Relaxed structures from a DFT study of N on O's site near the interface of SiO2 on the polar faces of GaN

They can include metastable forms and reference structures, such as a clean host or a free molecule. Learned potentials proposed many of the starting structures, and made any amorphous part.

A periodic cell (Ga79H6N76O72Si33, charge +1), relaxed in r2SCAN:
266
Lattice="11.4786 0 0 -0.4415 11.4701 0 0.483 -0.349 25.1699" pbc="T T T"
N 8.406 7.221 0.506
N 2.331 8.775 0.52
N 9.377 4.182 0.68
N 3.207 5.714 0.724
N 0.106 6.464 0.731
N 5.367 8.009 0.698
N 4.577 11.114 0.657
N 1.896 0.386 0.78
N 1.009 3.435 0.823
N 6.237 4.883 0.753
N 10.711 9.545 0.79
N 7.695 10.35 0.85
N 10.321 1.168 0.863
N 7.197 1.923 0.896
N 4.107 2.701 0.997
Ga 8.009 5.427 1.271
Ga 1.868 7.047 1.321
Ga 10.237 7.725 1.254
Ga 4.042 9.343 1.289
Ga 1.048 10.02 1.304
Ga 6.747 0.121 1.418
Ga 3.695 0.865 1.393
Ga 8.988 2.42 1.415
Ga 2.755 3.97 1.45
Ga 11.12 4.713 1.363
Ga 4.982 6.191 1.394
Ga 7.162 8.552 1.355
Ga 0.583 1.649 1.453
Ga 5.879 3.179 1.533
Ga 9.453 10.87 1.47
N 10.239 7.765 3.237
N 11.142 4.706 3.314
N 8.053 5.488 3.253
N 4.975 6.249 3.325
N 1.887 7.026 3.285
N 7.173 8.53 3.292
N 4.088 9.312 3.266
N 1.013 10.053 3.272
N 6.745 0.118 3.364
N 3.663 0.878 3.352
N 0.585 1.657 3.381
N 8.953 2.426 3.368
N 5.864 3.185 3.444
N 2.759 3.967 3.375
N 9.412 10.833 3.395
Ga 0.105 6.506 3.915
Ga 8.498 7.253 3.942
Ga 10.735 9.531 3.943
Ga 1.896 0.357 3.972
Ga 10.289 1.158 4.008
Ga 7.193 1.899 4.016
Ga 4.078 2.671 4.013
Ga 0.991 3.452 3.992
Ga 9.37 4.227 3.96
Ga 6.31 4.99 3.989
Ga 3.207 5.755 3.971
Ga 5.403 8.04 3.953
Ga 2.336 8.805 3.95
Ga 7.633 10.312 3.978
Ga 4.538 11.075 3.988
N 1.887 0.371 5.923
N 7.174 1.911 5.949
N 0.99 3.45 5.923
N 9.366 4.237 5.909
N 6.301 4.997 5.933
N 3.225 5.753 5.909
N 0.118 6.512 5.883
N 8.5 7.269 5.902
N 5.42 8.042 5.915
N 2.344 8.821 5.907
N 10.741 9.549 5.897
N 7.633 10.317 5.93
N 4.542 11.085 5.943
N 10.284 1.155 5.956
N 4.073 2.686 5.96
Ga 8.94 2.445 6.539
Ga 11.142 4.721 6.534
Ga 1.899 7.029 6.513
Ga 10.264 7.784 6.541
Ga 9.413 10.814 6.546
Ga 6.755 0.124 6.576
Ga 3.644 0.887 6.564
Ga 0.588 1.664 6.569
Ga 5.856 3.21 6.562
Ga 2.742 3.984 6.562
Ga 8.051 5.501 6.596
Ga 4.98 6.263 6.586
Ga 7.186 8.541 6.577
Ga 4.106 9.305 6.587
Ga 1.007 10.072 6.582
N 1.927 7.041 8.44
N 6.765 0.135 8.533
N 3.641 0.897 8.515
N 0.603 1.664 8.524
N 8.922 2.451 8.467
N 5.843 3.225 8.509
N 2.713 4.006 8.502
N 11.138 4.709 8.479
N 4.987 6.268 8.547
N 10.261 7.794 8.495
N 7.198 8.553 8.54
N 9.434 10.808 8.497
N 8.032 5.504 8.56
N 4.125 9.312 8.56
N 1.013 10.086 8.558
Ga 10.266 1.17 9.02
Ga 0.157 6.516 9.004
Ga 7.166 1.946 9.135
Ga 4.047 2.726 9.065
Ga 9.37 4.217 9.138
Ga 4.547 11.129 9.131
Ga 1.903 0.393 9.228
Ga 0.973 3.454 9.191
Ga 6.264 4.982 9.245
Ga 3.21 5.768 9.183
Ga 8.511 7.279 9.202
Ga 5.461 8.024 9.21
Ga 2.332 8.791 9.15
Ga 10.745 9.54 9.209
Ga 7.675 10.337 9.171
N 10.232 1.187 10.898
N 3.985 2.764 10.95
N 0.225 6.524 10.871
N 7.129 1.961 11.084
N 9.353 4.211 11.083
N 3.223 5.769 11.108
N 2.373 8.804 11.103
N 7.743 10.369 11.12
N 4.541 11.155 11.122
N 0.9 3.432 11.217
N 8.512 7.272 11.18
N 5.49 8.057 11.23
N 1.927 0.41 11.28
N 6.215 4.964 11.263
N 10.793 9.491 11.257
Ga 4.131 9.344 11.481
Ga 11.106 4.845 11.608
Ga 6.805 0.165 11.703
Ga 3.743 1.049 11.722
Ga 0.434 1.577 11.714
Ga 8.923 2.418 11.672
Ga 5.721 3.127 11.72
Ga 10.35 7.6 11.668
Ga 9.541 10.912 11.676
Ga 2.717 4.002 11.797
Ga 8.016 5.457 11.78
Ga 1.892 7.003 11.792
Ga 7.277 8.621 11.889
Ga 1.096 10.044 11.916
Ga 4.91 6.28 11.951
O 10.639 6.05 13.065
O 11.001 0.362 13.187
O 4.9 2.089 13.207
H 2.728 3.952 13.324
H 1.68 6.956 13.303
O 8.961 2.006 13.443
O 6.705 -0.126 13.456
O 8.171 5.367 13.581
O 7.433 8.947 13.687
O 1.464 9.828 13.677
O 4.769 6.461 13.775
Si 9.608 5.597 14.246
Si 9.859 0.948 14.253
Si 7.13 10.375 14.399
O 8.566 11.117 14.748
Si 4.977 2.483 14.798
O 6.051 3.719 14.876
Si 2.428 9.584 14.921
O 3.646 10.67 14.851
O 10.114 4.249 14.956
O 3.099 8.119 14.972
Si 3.915 6.73 15.113
O 2.83 5.521 15.34
O 9.67 6.825 15.31
O 3.523 2.938 15.35
O 10.596 1.692 15.491
O 5.486 1.258 15.712
O 0.975 3.539 15.662
O 6.169 10.285 15.722
Si 10.889 3.228 15.929
Si 2.489 4.048 15.911
Si 4.801 11.136 15.902
O 7.386 5.896 16.072
Si 6.768 4.373 16.173
O 1.645 9.815 16.322
Si 8.554 6.985 16.45
O 4.801 6.865 16.509
O 8.266 8.578 16.646
O 7.878 3.339 16.721
O 10.604 9.873 16.925
O 5.599 4.512 17.303
O 4.228 10.886 17.398
O 10.343 3.403 17.47
O 2.576 4.133 17.509
Si 9.084 9.688 17.505
Si 0.629 9.869 17.529
O 8.207 11.033 17.68
Si 5.252 6.015 17.826
O 9.124 6.544 17.91
Si 8.813 3.256 18.049
O 0.967 11.104 18.517
N 0.764 8.435 18.567
O 6.571 6.496 18.685
O 8.58 1.874 18.84
Si 4.893 -0.102 18.917
Si 2.769 4.877 18.896
O 3.997 5.932 18.855
Si 8.042 0.361 18.976
O 9.408 9.219 19.03
O 6.445 0.294 19.077
O 8.344 4.423 19.09
Si 8.098 6.027 19.066
O 4.001 1.212 19.243
O 1.413 5.712 19.297
Si 0.803 7.13 19.635
O 2.044 8.276 19.699
O 4.004 10.095 19.862
O 3.011 3.716 19.952
Si 1.198 0.013 20.096
Si 3.201 2.162 20.296
O 8.155 11.108 20.329
O 1.699 1.514 20.395
Si 9.452 10.153 20.368
O 8.519 6.691 20.473
O 10.702 11.178 20.468
O 11.148 7.025 20.741
Si 2.836 9.448 20.753
O 1.668 10.505 21.013
Si 9.67 7.393 21.354
O 9.522 8.997 21.488
O 4.084 2.274 21.627
O 3.159 8.531 22.01
O 5.281 0.059 22.394
Si 4.834 1.534 22.828
O 9.561 6.799 22.86
O 5.438 8.982 23.446
O 4.96 4.66 23.48
O 11.026 4.665 23.502
O 1.258 7.627 23.521
O 1.13 0.722 23.555
O 9.905 2.238 23.577
O 6.035 2.306 23.592
O 8.36 4.401 23.622
O 2.299 4.97 23.568
O 6.857 6.578 23.649
Si 2.637 8.456 23.656
O 2.434 10.101 23.749
O 7.702 -0.25 23.817
O 4.058 7.02 23.831
O 8.117 8.648 23.803
O 9.822 10.607 23.797
O 3.64 1.218 23.937
Ga 5.51 10.729 23.86
Si 9.806 3.773 24.025
Ga 6.596 4.049 23.983
Ga 0.768 5.906 23.956
Si 8.417 7.072 23.968
Ga 10.883 0.819 24.068
Si 3.718 5.379 24.118
Si 5.638 7.587 24.121
Si 2.46 0.133 24.186
Si 8.361 10.167 24.252
H 11.137 9.291 24.941
H 7.63 1.537 25.042
H 1.536 3.086 24.969
H 4.648 2.357 25.152

A periodic cell (Ga79H6N76O72Si33, charge +1), relaxed in r2SCAN:
266
Lattice="11.4786 0 0 -0.4415 11.4701 0 0.483 -0.349 25.1699" pbc="T T T"
N 2.295 8.861 0.422
N 8.448 7.221 0.508
N 4.586 11.13 0.607
N 9.374 4.198 0.699
N 6.243 4.896 0.747
N 3.213 5.746 0.718
N 0.11 6.495 0.715
N 5.4 8.024 0.686
N 1.883 0.473 0.836
N 1.002 3.481 0.847
N 10.704 9.578 0.817
N 7.713 10.365 0.836
N 10.305 1.2 0.9
N 7.19 1.938 0.896
N 4.103 2.737 0.971
Ga 4.062 9.362 1.215
Ga 8.008 5.447 1.267
Ga 1.873 7.077 1.261
Ga 10.245 7.751 1.25
Ga 7.186 8.562 1.326
Ga 1.024 10.102 1.309
Ga 6.753 0.127 1.386
Ga 3.71 0.897 1.353
Ga 8.971 2.445 1.433
Ga 2.753 4.009 1.439
Ga 11.115 4.753 1.361
Ga 4.989 6.215 1.372
Ga 0.556 1.714 1.493
Ga 5.874 3.199 1.524
Ga 9.446 10.901 1.488
N 1.89 7.058 3.247
N 10.243 7.787 3.241
N 4.082 9.328 3.218
N 6.745 0.13 3.345
N 3.67 0.9 3.332
N 11.139 4.734 3.32
N 8.052 5.506 3.257
N 4.978 6.266 3.314
N 7.181 8.546 3.279
N 1.014 10.081 3.273
N 0.575 1.687 3.416
N 8.945 2.448 3.387
N 5.861 3.201 3.439
N 2.757 3.988 3.372
N 9.41 10.855 3.413
Ga 3.207 5.782 3.947
Ga 0.112 6.533 3.901
Ga 8.499 7.271 3.935
Ga 5.404 8.06 3.921
Ga 2.34 8.826 3.928
Ga 10.736 9.55 3.943
Ga 1.903 0.386 3.963
Ga 10.281 1.179 4.022
Ga 7.184 1.909 4.009
Ga 4.076 2.689 4.002
Ga 0.991 3.483 3.996
Ga 9.368 4.249 3.962
Ga 6.308 5.007 3.98
Ga 7.629 10.324 3.97
Ga 4.536 11.088 3.959
N 1.887 0.386 5.919
N 7.168 1.921 5.946
N 0.99 3.467 5.93
N 9.365 4.25 5.915
N 6.298 5.008 5.929
N 3.221 5.77 5.897
N 0.121 6.528 5.877
N 8.499 7.282 5.901
N 5.418 8.056 5.896
N 2.343 8.835 5.892
N 10.742 9.562 5.899
N 7.63 10.328 5.926
N 4.538 11.095 5.925
N 10.28 1.168 5.97
N 4.07 2.699 5.954
Ga 8.933 2.457 6.539
Ga 11.141 4.738 6.532
Ga 1.899 7.046 6.505
Ga 10.264 7.797 6.536
Ga 9.408 10.824 6.546
Ga 6.749 0.133 6.568
Ga 3.644 0.898 6.556
Ga 0.588 1.677 6.568
Ga 5.852 3.222 6.556
Ga 2.743 4.001 6.556
Ga 8.047 5.515 6.592
Ga 4.977 6.278 6.572
Ga 7.181 8.552 6.57
Ga 4.104 9.317 6.574
Ga 1.009 10.086 6.576
N 1.926 7.048 8.437
N 6.761 0.137 8.526
N 3.637 0.901 8.509
N 0.603 1.667 8.527
N 8.918 2.453 8.468
N 5.84 3.228 8.505
N 2.713 4.011 8.499
N 11.137 4.715 8.478
N 4.985 6.272 8.538
N 10.259 7.798 8.492
N 7.194 8.556 8.536
N 9.432 10.81 8.498
N 8.028 5.508 8.558
N 4.122 9.314 8.551
N 1.013 10.091 8.557
Ga 10.265 1.171 9.021
Ga 0.156 6.52 9.003
Ga 7.161 1.946 9.134
Ga 4.046 2.727 9.065
Ga 9.369 4.217 9.134
Ga 4.542 11.131 9.127
Ga 1.904 0.394 9.235
Ga 0.973 3.458 9.189
Ga 6.26 4.982 9.243
Ga 3.211 5.772 9.179
Ga 8.509 7.282 9.2
Ga 5.458 8.026 9.209
Ga 2.331 8.797 9.152
Ga 10.744 9.542 9.213
Ga 7.671 10.339 9.17
N 10.23 1.183 10.899
N 3.982 2.761 10.949
N 0.226 6.522 10.869
N 7.122 1.955 11.082
N 9.354 4.203 11.074
N 3.225 5.765 11.104
N 2.371 8.801 11.11
N 7.737 10.365 11.118
N 4.531 11.153 11.108
N 0.899 3.43 11.214
N 8.509 7.266 11.177
N 5.484 8.051 11.228
N 1.925 0.404 11.299
N 6.212 4.956 11.258
N 10.789 9.484 11.254
Ga 4.131 9.345 11.487
Ga 11.103 4.843 11.609
Ga 6.795 0.159 11.704
Ga 3.746 1.049 11.745
Ga 0.43 1.574 11.71
Ga 8.917 2.414 11.674
Ga 5.717 3.119 11.728
Ga 10.346 7.594 11.677
Ga 9.532 10.905 11.687
Ga 2.716 3.999 11.797
Ga 8.014 5.449 11.775
Ga 1.892 6.999 11.79
Ga 7.27 8.615 11.888
Ga 1.086 10.035 11.939
Ga 4.911 6.272 11.963
O 10.633 6.043 13.057
O 10.945 0.312 13.195
O 4.887 2.037 13.202
H 2.737 3.943 13.322
H 1.689 6.919 13.302
O 8.92 1.975 13.434
O 6.185 11.278 13.438
O 8.181 5.311 13.565
O 7.415 8.924 13.683
O 1.438 9.757 13.697
O 4.78 6.409 13.785
Si 9.608 5.572 14.245
Si 9.809 0.917 14.261
Si 7.064 10.339 14.401
Si 4.966 2.417 14.806
O 8.477 11.115 14.762
O 6.059 3.637 14.867
O 10.139 4.232 14.949
O 3.115 8.061 14.963
Si 2.376 9.493 14.964
O 3.541 10.633 14.961
Si 3.923 6.665 15.13
O 3.512 2.89 15.329
O 2.827 5.464 15.329
O 9.643 6.814 15.285
O 10.572 1.668 15.472
O 5.449 1.188 15.728
O 0.981 3.485 15.672
O 6.091 10.21 15.707
Si 10.892 3.195 15.93
Si 2.494 3.998 15.928
O 7.384 5.832 16.04
Si 4.742 11.073 15.972
Si 6.781 4.306 16.162
Si 8.537 6.934 16.443
O 1.547 9.61 16.357
O 4.796 6.784 16.531
O 8.218 8.52 16.649
O 7.899 3.276 16.702
O 10.464 10.025 16.737
O 5.621 4.436 17.294
Si 9.025 9.698 17.421
O 10.35 3.35 17.468
O 2.622 4.077 17.516
Si 0.414 9.746 17.479
O 4.234 10.815 17.484
O 8.046 10.953 17.669
Si 5.269 5.927 17.848
O 9.117 6.469 17.88
Si 8.822 3.189 18.043
N 0.382 8.21 18.271
O 0.805 10.964 18.49
O 6.596 6.419 18.688
O 8.592 1.799 18.821
Si 2.743 4.854 18.906
O 4.048 5.82 18.896
O 9.533 9.267 18.933
Si 4.865 -0.163 19.015
Si 7.987 0.313 18.985
O 8.35 4.346 19.087
Si 8.127 5.953 19.06
O 6.4 0.31 19.161
O 1.44 5.786 19.172
O 3.954 1.157 19.272
Si 0.968 7.274 19.597
O 2.901 3.671 19.971
O 4.028 10.048 19.986
Si 1.172 -0.086 20.067
O 2.293 8.017 20.163
Si 3.134 2.116 20.304
Si 9.466 10.12 20.342
O 8.135 11.021 20.297
O 1.653 1.426 20.365
O 8.593 6.612 20.452
O 10.682 11.156 20.536
O 11.231 7.107 20.666
Si 2.865 9.36 20.89
O 1.649 10.418 20.97
Si 9.755 7.347 21.302
O 9.487 8.939 21.424
O 4.011 2.219 21.652
O 5.332 0.037 22.345
O 3.221 8.89 22.409
Si 4.844 1.491 22.808
O 9.653 6.758 22.824
O 5.697 8.965 23.408
O 4.914 4.46 23.516
O 11.058 4.598 23.534
O 1.112 7.655 23.498
O 6.068 2.239 23.573
O 9.771 2.235 23.616
O 8.364 4.431 23.632
O 2.321 5.043 23.558
O 1.113 1.186 23.719
O 6.962 6.567 23.651
O 7.783 -0.244 23.792
O 4.266 6.907 23.793
O 8.307 8.641 23.807
Si 2.293 8.7 23.755
O 1.688 10.216 23.834
Ga 5.596 10.705 23.791
O 9.907 10.652 23.812
O 3.691 1.077 23.94
Ga 0.759 5.903 23.926
Si 8.516 7.055 23.941
Si 9.789 3.775 24.042
Ga 6.607 4.013 23.967
Ga 10.848 0.896 24.093
Si 3.77 5.379 24.091
Si 5.722 7.562 24.085
Si 2.317 0.294 24.246
Si 8.44 10.172 24.234
H 7.642 1.559 25.04
H 1.497 3.083 24.993
H 11.127 9.347 24.97
H 4.657 2.413 25.125

A periodic cell (Ga79H6N76O72Si33, charge +1), relaxed in r2SCAN:
266
Lattice="11.4786 0 0 -0.4415 11.4701 0 0.483 -0.349 25.1699" pbc="T T T"
N 2.307 8.844 0.428
N 8.452 7.21 0.518
N 4.595 11.118 0.618
N 9.382 4.187 0.702
N 3.22 5.731 0.724
N 0.117 6.483 0.717
N 5.405 8.011 0.694
N 1.891 0.458 0.837
N 1.01 3.468 0.849
N 6.25 4.883 0.752
N 10.714 9.566 0.819
N 7.72 10.354 0.845
N 10.314 1.188 0.905
N 7.199 1.927 0.902
N 4.112 2.724 0.979
Ga 4.071 9.349 1.226
Ga 8.015 5.435 1.274
Ga 1.88 7.062 1.267
Ga 10.252 7.739 1.254
Ga 7.192 8.551 1.335
Ga 1.034 10.087 1.313
Ga 6.762 0.117 1.396
Ga 3.717 0.886 1.36
Ga 8.979 2.434 1.438
Ga 2.761 3.995 1.446
Ga 11.123 4.74 1.363
Ga 4.996 6.2 1.379
Ga 0.565 1.701 1.496
Ga 5.883 3.187 1.532
Ga 9.456 10.889 1.493
N 10.251 7.777 3.244
N 4.092 9.318 3.225
N 3.678 0.891 3.338
N 11.148 4.724 3.322
N 8.06 5.496 3.262
N 4.987 6.256 3.319
N 1.898 7.047 3.251
N 7.189 8.537 3.286
N 1.023 10.07 3.276
N 6.754 0.122 3.353
N 0.585 1.677 3.418
N 8.954 2.438 3.391
N 5.87 3.192 3.446
N 2.766 3.978 3.377
N 9.419 10.845 3.417
Ga 0.12 6.523 3.905
Ga 8.508 7.261 3.94
Ga 5.413 8.05 3.928
Ga 2.349 8.816 3.932
Ga 10.744 9.54 3.946
Ga 1.912 0.376 3.967
Ga 10.29 1.17 4.025
Ga 7.194 1.901 4.015
Ga 4.085 2.68 4.008
Ga 0.999 3.473 4
Ga 9.377 4.24 3.966
Ga 6.317 4.997 3.986
Ga 3.216 5.771 3.952
Ga 7.638 10.315 3.976
Ga 4.545 11.08 3.964
N 1.898 0.379 5.922
N 1 3.461 5.933
N 9.374 4.244 5.919
N 6.308 5.001 5.935
N 3.232 5.762 5.9
N 0.13 6.521 5.879
N 8.509 7.275 5.904
N 5.429 8.048 5.901
N 2.354 8.827 5.896
N 10.752 9.555 5.901
N 7.639 10.321 5.931
N 4.549 11.088 5.928
N 10.29 1.162 5.972
N 7.178 1.914 5.952
N 4.081 2.692 5.959
Ga 8.943 2.451 6.543
Ga 11.151 4.731 6.535
Ga 1.908 7.038 6.506
Ga 10.274 7.79 6.538
Ga 9.419 10.818 6.548
Ga 6.759 0.127 6.574
Ga 3.655 0.891 6.56
Ga 0.597 1.671 6.569
Ga 5.862 3.215 6.562
Ga 2.753 3.993 6.561
Ga 8.057 5.508 6.597
Ga 4.987 6.271 6.577
Ga 7.191 8.545 6.574
Ga 4.116 9.31 6.576
Ga 1.018 10.08 6.577
N 1.937 7.04 8.437
N 6.772 0.133 8.531
N 3.651 0.897 8.512
N 0.613 1.665 8.526
N 8.928 2.45 8.471
N 5.851 3.224 8.511
N 2.724 4.006 8.504
N 11.148 4.711 8.482
N 4.995 6.268 8.543
N 10.271 7.793 8.494
N 7.205 8.552 8.539
N 9.442 10.806 8.498
N 8.039 5.504 8.563
N 4.136 9.311 8.551
N 1.024 10.087 8.555
Ga 10.276 1.168 9.021
Ga 0.167 6.516 9.005
Ga 7.173 1.943 9.139
Ga 4.058 2.722 9.071
Ga 9.379 4.215 9.138
Ga 2.345 8.791 9.142
Ga 4.554 11.127 9.133
Ga 1.915 0.394 9.23
Ga 0.983 3.453 9.194
Ga 6.271 4.979 9.249
Ga 3.221 5.767 9.183
Ga 8.52 7.278 9.203
Ga 5.469 8.023 9.213
Ga 10.755 9.538 9.209
Ga 7.683 10.335 9.172
N 10.241 1.182 10.898
N 0.238 6.519 10.872
N 3.996 2.758 10.955
N 7.135 1.955 11.088
N 9.366 4.204 11.078
N 3.236 5.762 11.11
N 2.385 8.794 11.091
N 7.752 10.363 11.119
N 4.546 11.149 11.119
N 0.91 3.427 11.219
N 8.521 7.266 11.179
N 5.497 8.051 11.231
N 1.939 0.407 11.281
N 6.222 4.955 11.265
N 10.801 9.484 11.252
Ga 4.139 9.34 11.49
Ga 11.115 4.841 11.614
Ga 6.811 0.158 11.709
Ga 3.757 1.045 11.746
Ga 0.441 1.569 11.718
Ga 8.931 2.413 11.675
Ga 5.729 3.117 11.736
Ga 10.358 7.594 11.678
Ga 9.548 10.906 11.682
Ga 2.728 3.995 11.801
Ga 8.025 5.449 11.779
Ga 1.904 7.002 11.786
Ga 7.284 8.615 11.891
Ga 1.106 10.039 11.905
Ga 4.922 6.274 11.969
O 10.647 6.045 13.064
O 10.996 0.339 13.185
O 4.899 2.044 13.212
H 2.748 3.94 13.327
H 1.705 6.938 13.301
O 8.961 1.988 13.439
O 6.69 -0.156 13.453
O 8.192 5.321 13.57
O 1.519 9.788 13.643
O 7.438 8.933 13.683
O 4.786 6.443 13.787
Si 9.856 0.93 14.257
Si 9.619 5.58 14.251
Si 7.119 10.354 14.403
O 8.55 11.107 14.745
Si 4.979 2.428 14.815
O 6.068 3.652 14.876
Si 2.423 9.538 14.934
O 3.635 10.629 14.91
O 10.146 4.241 14.961
O 3.106 8.077 14.991
Si 3.929 6.689 15.136
O 3.526 2.9 15.344
O 2.845 5.476 15.324
O 9.653 6.823 15.29
O 10.604 1.676 15.48
O 5.472 1.206 15.742
O 0.993 3.507 15.675
O 6.162 10.245 15.721
Si 10.907 3.207 15.937
Si 2.507 4.016 15.932
O 7.397 5.837 16.049
Si 4.793 11.083 15.96
Si 6.789 4.313 16.173
O 1.558 9.766 16.271
Si 8.543 6.943 16.447
O 4.81 6.8 16.533
O 7.907 3.284 16.714
O 8.212 8.525 16.652
O 10.509 9.893 16.846
O 5.63 4.45 17.305
O 10.362 3.36 17.474
O 2.621 4.108 17.52
Si 0.524 9.744 17.48
Si 9.025 9.657 17.489
O 4.263 10.804 17.464
O 8.125 10.983 17.684
Si 5.281 5.947 17.851
O 9.14 6.488 17.884
Si 8.833 3.205 18.053
N 0.624 8.283 18.372
O 0.919 10.96 18.494
O 6.612 6.44 18.686
O 8.599 1.823 18.843
Si 2.774 4.849 18.924
O 4.058 5.843 18.901
Si 4.899 -0.178 18.994
Si 8.028 0.323 19.002
O 9.402 9.194 19.003
O 6.435 0.284 19.145
O 8.367 4.371 19.09
Si 8.143 5.978 19.067
O 3.986 1.134 19.268
O 1.46 5.732 19.278
Si 0.968 7.219 19.646
O 2.979 3.651 19.959
O 4.053 10.033 19.97
Si 1.203 -0.088 20.065
O 2.28 8.047 20.151
Si 3.17 2.096 20.298
O 8.163 11.062 20.338
O 1.675 1.43 20.353
Si 9.457 10.101 20.36
O 8.596 6.631 20.466
O 10.709 11.116 20.477
O 11.233 7.053 20.707
Si 2.892 9.383 20.895
O 1.688 10.445 20.996
Si 9.763 7.348 21.326
O 9.528 8.945 21.474
O 4.032 2.192 21.653
O 5.321 0.007 22.366
O 3.235 8.844 22.388
Si 4.854 1.472 22.819
O 9.653 6.747 22.845
O 5.684 8.951 23.42
O 4.92 4.442 23.523
O 11.065 4.584 23.536
O 1.132 7.639 23.499
O 6.083 2.219 23.576
O 9.781 2.22 23.62
O 8.369 4.414 23.636
O 2.326 5.025 23.563
O 1.119 1.153 23.714
O 6.962 6.551 23.66
O 7.788 -0.257 23.798
O 4.267 6.891 23.801
O 8.294 8.629 23.819
Si 2.32 8.674 23.76
O 1.745 10.2 23.825
O 9.913 10.636 23.823
Ga 5.604 10.691 23.81
Ga 0.764 5.888 23.929
O 3.696 1.084 23.953
Si 9.796 3.761 24.046
Ga 6.614 3.994 23.973
Si 8.514 7.043 23.954
Ga 10.855 0.881 24.101
Si 3.775 5.36 24.098
Si 5.724 7.546 24.096
Si 2.333 0.279 24.248
Si 8.444 10.159 24.243
H 7.649 1.547 25.046
H 1.508 3.073 24.995
H 11.134 9.335 24.972
H 4.663 2.401 25.133
